With r2SCAN, we obtain for a neutral Se vacancy (site 1 of 3) in TiSn3S5Se3 (P1) (24-atom cell) (remark: doubtful: the average over energy may be far from the value at the Fermi level itself, and can even change the other way) a density of states within about 0.4 eV of the Fermi level of 0.107 states/eV per atom.
With r2SCAN, we obtain for a Sn_{Mg} center (site 2 of 3) in BaCa2Mg9 (C2/m, No. 12) (1-in-27 replacement) a density of states within about 0.4 eV of the Fermi level of 0.565 states/eV per atom.
With r2SCAN, we obtain for a neutral Cu vacancy (site 3 of 5) in AuCu5Sn5Bi (P1) (24-atom cell) a density of states within about 0.4 eV of the Fermi level of 0.373 states/eV per atom.
With r2SCAN, we obtain for Ge substituting for As in SrPdCuAsSb (Cmme) (1 in 6) a density of states within about 0.4 eV of the Fermi level of 0.391 states/eV per atom.
Calculations on TaNb3Ni16Al4 (P-43m, No. 215) with r²SCAN+rVV10 yield a density of states within about 0.4 eV of the Fermi level of 0.821 states/eV per atom.
With vdW-DF3-opt2, we obtain for Sc4AsS2 (P21/m) a density of states within about 0.4 eV of the Fermi level of 0.613 states/eV per atom.
With PBEsol, we obtain for a neutral H_{i} center in Ba6GaSb2 (P31m, No. 157) (27-atom host supercell) a density of states within about 0.4 eV of the Fermi level of 0.801 states/eV per atom.
With HSE03, we obtain for NbMoWSe6 (Cm) a density of states within about 0.4 eV of the Fermi level of 0.304 states/eV per atom.
With PBEsol, we obtain for BaPtGaSn2 (I4mm, No. 107) a density of states within about 0.4 eV of the Fermi level of 0.360 states/eV per atom.
Calculations on Zr3Pt2PdAlIn2 (Amm2, No. 38) with PBEsol yield a density of states within about 0.4 eV of the Fermi level of 0.427 states/eV per atom, a shear modulus (Hill average) of 66.54 GPa, a Young's modulus (Hill average) of 174.0 GPa, a highest zone-centre vibration of the computed cell of 317.9 cm⁻¹, a Poisson's ratio (Hill average) of 0.308 and a longitudinal speed of sound in a polycrystal of 4.835 km/s.
Calculations on a neutral Ag vacancy in Au3Ag (Cmmm) (32-atom cell) with WC yield a density of states within about 0.4 eV of the Fermi level of 0.274 states/eV per atom.
With r²SCAN+SOC, we obtain for a Cd_{Bi} center in Sc4GeCBi (P21/m, No. 11) (1-in-4 replacement) a density of states within about 0.4 eV of the Fermi level of 0.465 states/eV per atom.